Computed values

Calculations on HCOOH(a) → HCO(a) + OH(a) on Mo(110) precovered with 7.1 × 10¹⁴ CO/cm² (periodic surface cell of 1.12 square nanometres) with rev-vdW-DF2 (remark: this method missed its lab check on clean surfaces' barriers; the layer rearranges into a higher form than its reference, and a lower one may exist) yield an activation barrier for the back reaction starting from separately adsorbed products of 1.73 eV.
Calculations on the reaction CN* → C* + N* on Ru/Si-terminated CsCl-type RuSi(110) precovered with 14.4 Si per nm² (periodic surface cell of 0.97 square nanometres) with optB88-vdW//rev-vdW-DF2 (remark: the same calculation in rev-vdW-DF2 missed its lab check on clean surfaces' barriers; the surface itself rearranges; only an estimate, as no saddle converged) yield an activation barrier for the back reaction starting from separately adsorbed products of 2.99 eV and a ΔEa,app (covered − clean), with gas-phase reference states of -0.97 eV.
Calculations on SiH3Cl* → SiH2Cl* + H* on F-precovered, Si-terminated Mo3Si(110) (17.7 F/nm²) (periodic surface cell of 1.35 square nanometres) with RPBE//rev-vdW-DF2 (remark: the surface itself rearranges; the layer rearranges into a higher form than its reference, and a lower one may exist) yield an activation barrier for the back reaction starting from separately adsorbed products of 1.36 eV and an ETS − E(gas-phase reactant) of 3.73 eV.
Calculations on the reaction WCl* → W* + Cl* on Si-terminated tetragonal WSi2(112) precovered with 12.1 Si per nm² (periodic surface cell of 1.24 square nanometres) with RPBE//rev-vdW-DF2 (remark: the surface itself rearranges; the layer rearranges into a higher form than its reference, and a lower one may exist) yield an activation barrier for the back reaction starting from separately adsorbed products of 0.75 eV.
With rev-vdW-DF2, we obtain for the dissociation of adsorbed Si3H8 into adsorbed SiH3SiH2 and SiH3 on the Ni/Si-terminated NiSi(111) surface bearing 1.3 N,N'-diisopropylacetamidinate (iPr-amd) per nm² (1.54 nm² cell, iPr-amd: N,N'-diisopropylacetamidinate) (remark: this method missed its lab check on clean surfaces' barriers; the layer rearranges into a higher form than its reference, and a lower one may exist) an activation barrier for the back reaction starting from separately adsorbed products of 1.96 eV and an ETS − E(gas-phase reactant) of -0.01 eV.
Calculations on MoCl5* → MoCl4* + Cl* on Mo-precovered, Si-terminated tetragonal MoSi2(112) (19.4 Mo/nm²) (periodic surface cell of 1.24 square nanometres) with r2SCAN+rVV10//rev-vdW-DF2 (remark: the same calculation in rev-vdW-DF2 missed its lab check on clean surfaces' barriers; an adsorbed state may be short-lived; it may split as it lands; the surface itself rearranges; the layer rearranges into a lower form than its reference; the saddle has no imaginary mode on a rigid slab; further bonds break past the saddle) yield an activation barrier for the back reaction starting from separately adsorbed products of 2.21 eV.
With RPBE//rev-vdW-DF2, we obtain for the reaction CH3OH* → CH2OH* + H* on Ru(10-15) precovered with 8.9 CO per nm² (1.35 nm² cell) (remark: the barrier may be too high, as the path starts above the reactants' lowest state; the layer rearranges into a higher form than its reference, and a lower one may exist; the search may have missed a lower arrangement of the layer) an activation barrier for the back reaction starting from separately adsorbed products of 0.28 eV and a ΔEa,app (covered − clean), with gas-phase reference states of 1.01 eV.
Calculations on CH3CH2I(ad) → CH2CH2I(ad) + H(ad) on Cp/Rh(111) (Cp precoverage 1.9 × 10¹⁴ cm⁻²) (periodic surface cell of 1.57 square nanometres) with optB88-vdW//rev-vdW-DF2 (remark: the same calculation in rev-vdW-DF2 missed its lab check on clean surfaces' barriers; an adsorbed state may be short-lived; only an estimate, as no saddle converged; further bonds break past the saddle) yield an activation barrier for the back reaction starting from separately adsorbed products of 0.72 eV.
Calculations on the reaction SiH3CH3* → CH3* + SiH3* on Si-terminated IrSi(011) (axes b < a < c) precovered with 4.4 PF3 per nm² (periodic surface cell of 1.57 square nanometres) with r2SCAN+rVV10//rev-vdW-DF2 (remark: the same calculation in rev-vdW-DF2 missed its lab check on clean surfaces' barriers; an adsorbed state may be short-lived) yield an activation barrier for the back reaction starting from separately adsorbed products of 2.56 eV.
Calculations on the splitting of adsorbed HCN into adsorbed CH and one nitrogen adatom on Si-terminated NbSi2(10-12) with silicon predeposited at an areal density of 3.9 atoms/nm² (periodic surface cell of 1.53 square nanometres) with RPBE//rev-vdW-DF2 (remark: the surface itself rearranges; an adsorbed state may be short-lived; the search may have missed a lower arrangement of the layer) yield an activation barrier for the back reaction starting from separately adsorbed products of 2.14 eV.
With rev-vdW-DF2, we obtain for the SiH2Cl2* → SiHCl2* + H* step on a CoSi(100) slab with Co/Si termination and 0.6 iPr-dad per nm² already adsorbed (1.56 nm² cell, iPr-dad: 1,4-diisopropyl-1,4-diazabutadiene) (remark: this method missed its lab check on clean surfaces' barriers) an activation barrier for the back reaction starting from separately adsorbed products of 0.41 eV and an ETS − E(gas-phase reactant) of -1.63 eV.
With r2SCAN+rVV10//rev-vdW-DF2, we obtain for the reaction SiH3Cl* → SiH2Cl* + H* on Ni-terminated δ-Ni2Si(100) (axes b < a < c) precovered with 5.7 Cl per nm² (periodic surface cell of 1.05 square nanometres) (remark: the same calculation in rev-vdW-DF2 missed its lab check on clean surfaces' barriers; the barrier may be too high, as the path starts above the reactants' lowest state) an activation barrier for the back reaction starting from separately adsorbed products of 0.65 eV, an ETS − E(gas-phase reactant) of -1.35 eV and a ΔEa,app (covered − clean), with gas-phase reference states of 0.73 eV.
With rev-vdW-DF2, we obtain for the step Si2H6* + F* → SiH3SiH2* + HF* on Ir(211) with a preadsorbed F coverage of 12.8 nm⁻² (periodic surface cell of 1.09 square nanometres) (remark: this method missed its lab check on clean surfaces' barriers; the layer rearranges into a higher form than its reference, and a lower one may exist; an adsorbed state may be short-lived; an adsorbate has partly split; an earlier saddle may be higher; the top lies below the separated reactants or products) an activation barrier for the back reaction starting from separately adsorbed products of 1.35 eV.